DFT results

At the rev-vdW-DF2 level, interstitial titanium within the layer of free-standing single-layer 2H-MoTe2 (remark: not checked against measurements) shows a binding energy of the free neutral atom to the sheet (positive if bound) of 4.82 eV.
According to PBEsol ΔSCF on r2SCAN geometries, the silicon-hydrogen pair (Si(Ga)–H(i)) in monoclinic gallia (charge 0, on the Ga site with 4 O at 1.84 to 1.87 Å, atom: Si with 1 H at 1.55 Å and 4 O at 1.70 to 1.75 Å, part of the defect) (remark: such values missed their lab check; the frozen core may make Si's shifts 10 to 20% too large) has a Si 2p binding energy minus that of silicon substituting for gallium in charge state +1 of -0.84 eV.
At the transition-state theory on optB88-vdW//r2SCAN+rVV10 level, the reaction O-H* + SiMe2(nBu)(NMe2) → O-SiMe2(nBu)* + HNMe2 (SiMe2(nBu)(NMe2) = butyl(dimethylamino)dimethylsilane) on SiOCH model surface of methylated a-SiO2 (2.8 Si-CH3/nm², 1.4 OH/nm²) (10 Pa gas pressure, 1.45 nm² cell) (remark: r2SCAN+rVV10 missed its lab check on sticking probabilities; one patch of a glass that a learned potential made; the slab may have a lower form) shows an Arrhenius activation energy of the reaction from the adsorbed state at 250 °C of 0.60 eV, a lg(k/s⁻¹) for the reaction starting from the adsorbed state, 250 °C of 5.7, a common logarithm of the rate coefficient for the reverse process (per second) at 250 °C of -0.2 and a log10 of the fraction of impinging molecules that react at 250 °C of -1.7.
At the DFT-r2SCAN level, a Zn atom (bonded to 4 O; 2.63 Å from the defect) at interstitial H (charge +1; as a hydroxyl; nearest metals Zn at 2.3 Å, In at 2.4 Å, In at 2.5 Å, Zn at 2.6 Å and In at 3.0 Å) in amorphous In-Ga-Zn oxide (In:Ga:Zn = 5:1:6) (remark: not checked against measurements; a learned potential made the glass; without the cell's charged background, about 0.2 eV higher per unit of positive charge; with the core hole its sign may differ) shows a Zn 1s binding energy shift without final-state effects, relative to the Zn average in the defect-free film of 0.23 eV and an initial-state Zn 1s core-level binding energy shift relative to the same atom in the defect-free structure of 0.11 eV.
According to rev-vdW-DF2//r2SCAN+rVV10, tricarbonyl(trimethylenemethane)ruthenium adsorbed on a full inhibitor layer of hexanethiol (bound by HexSH → C6H13S* + ½ H2; 5.6 per nm²), less one molecule per cell, on clean TiN (100) facet (surface cell area 1.78 nm²) (remark: not checked against measurements; its electronic state is in doubt) has a molecular adsorption energy, E(surface + molecule) − E(surface) − E(molecule) of -0.49 eV.
At the transition-state theory on rev-vdW-DF2//r2SCAN+rVV10 level, the reaction MoOF4 → MoF4* + O* on bare Pt(111) (1.07 nm² cell, gas at 10 Pa) (remark: this method missed its lab check on sticking probabilities; its electronic state is in doubt; with estimated vibrations) shows an Arrhenius activation energy of the reaction from the adsorbed state at 250 °C of 1.34 eV, a lg(k/s⁻¹) for the reaction starting from the adsorbed state, 250 °C of -0.8, a common logarithm of the rate coefficient for the reverse process (per second) at 250 °C of 5.9 and a log₁₀ of the forward reaction rate per surface site (s⁻¹) at 250 °C, back reaction ignored of -9.8.
At the DD-PBE0 on HSE06 geometries level, iron at an interstitial site (Fe(i)) in monoclinic hafnium dioxide [P21/c] (charge +3, spin 3/2, about Ci symmetry, nucleus: Fe with 4 O at 1.81 to 1.85 Å and 2 Hf at 2.58 to 2.59 Å, part of the defect and with the most spin) shows a net spin within the atom's Voronoi cell of 2.769 electrons.
According to RPBE//rev-vdW-DF2, Nb–Br bond cleavage in adsorbed NbBr, leaving Nb* and Br*, on NbSi2(10-12) with Si termination (remark: this method puts whole depositions too far uphill; the surface itself rearranges) has a reaction energy relative to isolated adsorbed species, without coadsorbate interactions of 0.98 eV.